ReO2 (Fm-3m, No. 225) by GGA-PBE -> net moment 0.33 μB per atom
NaNdSe2 (P-3m1) by r2SCAN+rVV10 -> density 4.91 g/cm³, energy above competing phases 57 meV/atom
Mn2FeBr3Cl3 (Pmn21, No. 31) by a study of an altermagnet's splitting in HSE06 (with r2SCAN+U's k-mesh correction) (remark: from a coarse k-mesh) -> mean altermagnetic splitting in HSE06 0.062 eV
CrMnPdPt (P4mm, No. 99) by r²SCAN -> density 11.66 g/cm³, energy above competing phases 29 meV/atom, cohesive energy 4.61 eV/atom, states at Fermi level 0.66 per eV per atom
MnSb2S4 (P21/m, No. 11) by r2SCAN+rVV10 -> calculated band gap 0.66 eV [experiment: MnSb2S4 (phase not stated): band gap 1.0 eV (600 to 750 K, thermal gap, electrical conductivity)]
CaAlGeH (P3m1, No. 156) by GGA-PBE -> calculated least direct gap 1.29 eV
SrZrF6 (Cmme), gap: HSE06, wavelength: 589, thickness: 500 by r2SCAN with independent particles and HSE06's gap -> electronic permittivity by independent particles 2.34
LiSrIrIn4 (P4/mmm, No. 123) by r²SCAN -> bulk modulus 54 GPa
LiNi2AlO4 (Cmmm) by PBE+U -> largest atomic moment 1.67 μB, magnetisation 0.00 T, lead of parallel spins over the best other order -96 meV per magnetic atom
Rb2Ni2F9 (Cm, No. 8) by r2SCAN+U (remark: the magnetic order is undecided) -> largest atomic moment 0.88 μB, magnetisation 0.06 T, lead of parallel spins over the best other order 0.0 meV per magnetic atom
V2O5 (C2/m, No. 12) by r²SCAN -> net moment 0.00 μB per atom
Ga3Te3I2Br (P31m, No. 157) by HSE -> calculated least direct gap 2.08 eV
Sm7Tl6Si2 (Cmmm, No. 65) by r²SCAN -> volume 26.8 Å³ per atom
MnTiI5 (Ama2, No. 40) by r2SCAN+U -> density 3.79 g/cm³, energy above competing phases 31 meV/atom
ScAsO3 (R-3, No. 148) by r2SCAN+rVV10 -> volume 14.4 Å³ per atom
Na3SbS4 (I-42m, No. 121) by r2SCAN+rVV10 -> net moment 0.00 μB per atom